{"formula": "CaClBr", "sg": "P21/m", "xc": "DFT (PBEsol)", "static permittivity": 7}
{"formula": "BeHgZnS3", "sg": "Imm2", "xc": "DFT (PBEsol)", "remark": "doubtful", "static permittivity": 13}
{"formula": "MgCdHgSe₃", "sg": "Cm, #8", "xc": "DFT (PBEsol)", "remark": "doubtful", "static permittivity": 13}
{"formula": "Cs₂PbZnF₆", "sg": "Fm3̄m, #225", "xc": "DFT (PBEsol)", "static permittivity": 13}
{"formula": "Ca₃Ta₂O₈", "sg": "C2/m, #12", "xc": "DFT (PBEsol)", "static permittivity": 16}
{"formula": "ordered Cd₀.₄Zn₀.₆S₀.₄Se₀.₆", "sg": "Imm2, #44", "case": "ε_biax = +1% in the (001) plane", "xc": "DFT (r2SCAN)", "static permittivity": 10}
{"formula": "ordered In₀.₅Ga₀.₅S", "sg": "P2₁/m, #11", "xc": "DFT (PBEsol)", "remark": "doubtful", "static permittivity": 15}
{"formula": "ordered Na₀.₂K₀.₄Rb₀.₄F", "sg": "C2/m, #12", "xc": "DFT (PBEsol)", "static permittivity": 9}
{"formula": "K₂Li₂PtO₄", "sg": "C2/m, #12", "xc": "DFT (PBEsol)", "static permittivity": 10}
{"formula": "GaAlS₂Se", "sg": "Cm, #8", "xc": "DFT (r2SCAN)", "static permittivity": 8}
{"formula": "K₂SiN₂", "sg": "I4/mmm, #139", "xc": "DFT (PBEsol)", "remark": "doubtful", "static permittivity": 7}
{"formula": "Rb₂Ra₂S₃", "sg": "C2/m, #12", "xc": "DFT (PBEsol)", "static permittivity": 8}
{"formula": "CdHOBr", "sg": "P6₃mc, #186", "xc": "DFT (PBEsol)", "static permittivity": 10}
{"formula": "InVO₄ (indium vanadate)", "sg": "Cmcm, #63", "case": "uniaxially strained by -0.8% along [100]", "xc": "DFT (PBEsol)", "static permittivity": 9}
{"formula": "SrMgO4", "sg": "C2", "xc": "DFT (r2SCAN)", "static permittivity": 8}
{"formula": "RbNaMg2P2", "sg": "P4mm", "xc": "DFT (r2SCAN)", "static permittivity": 12}